DFT-r2SCAN run on O vacancy near the SiO2/Si0.5Ge0.5(001) interface, Si0.5Ge0.5 coherently strained to Si, 0.9 Å into the Si0.5Ge0.5 from interface 1, total charge 0, reaction: Si-Si + HCl → Si-Cl + H-Si (remark: one path at one site in one model; only H's modes are counted; not checked against measurements) finished: zero-point energy correction to the forward activation energy, with hydrogen = -0.103 eV, zero-point energy of the transition state minus that of the reactant state, with deuterium = -0.073 eV, zero-point energy correction to the reverse barrier for hydrogen = -0.108 eV, ZPE correction to the reverse activation energy (D) = -0.076 eV, ZPE correction to the reaction energy (H) = 0.005 eV, zero-point energy correction to the reaction energy, with deuterium = 0.003 eV